Computed values

## amorphous HfO2 film surface with an areal OH density of 6.7/nm², reaction O-H* + HfCl4 → O-HfCl3* + HCl at a full inhibitor layer of butyl(dimethylamino)dimethylsilane (bound by SiMe2(nBu)(NMe2) + H* → SiC6H15* + C2H7N; 2.5 per nm²), less one molecule per cell,, 1.19 nm² cell
rev-vdW-DF2//r2SCAN+rVV10 results
remark: not checked against measurements; one patch of a glass that a learned potential made
apparent barrier (transition state vs. separated reactants): -0.39 eV
Ea from the adsorbed state: 1.00 eV
TS energy on the inhibited surface relative to that on the uninhibited surface, each at its best site: 0.92 eV
reaction energy before product desorption, relative to the separated reactants: -0.51 eV
reaction energy from the separated reactants to the separated products: -0.42 eV

## clean (100) surface of TiN, reaction TiBr4 → TiBr3* + Br*, 1.16 nm² cell
r2SCAN+rVV10 results
remark: this method missed its lab check on barriers
Ea from the adsorbed state: 0.98 eV
apparent barrier (transition state vs. separated reactants): -3.37 eV

## SiO2(101) (α-cristobalite, 4.9 single SiOH/nm²), reaction O-H* + HfCp(NMe2)3 → O-Hf(NMe2)3* + CpH (with further changes of bonds; HfCp(NMe2)3 = (cyclopentadienyl)tris(dimethylamido)hafnium), 1.63 nm² cell
HSE06-D3(BJ)//r2SCAN+rVV10 results
remark: not checked against measurements; other bonds change too
reaction energy from the separated reactants to the separated products: -2.11 eV

## clean (111) facet of Cu, reaction TiBr4 → TiBr3* + Br* at a full inhibitor layer of butanethiol (bound by BuSH → C4H9S* + ½ H2; 6.1 per nm²), 1.48 nm² cell, gas at 10 Pa
transition-state theory on optB88-vdW//r2SCAN+rVV10 results
remark: not checked against measurements; a product has no bond to the surface, and might desorb; an inhibitor lifts off the surface, over an unknown barrier; from a constrained structure, not a true saddle; includes a rearrangement of the surface; the inhibitors move aside, over an unknown barrier; the top may be a constrained point on the way into the layer; with estimated vibrations
log10(r_net / s⁻¹) per site at 250 °C, competing reactions neglected: -19.0
log10(r_net / s⁻¹) per site at 400 °C, competing reactions neglected: -15.0
log10(r_net / s⁻¹) per site at 550 °C, competing reactions neglected: -12.4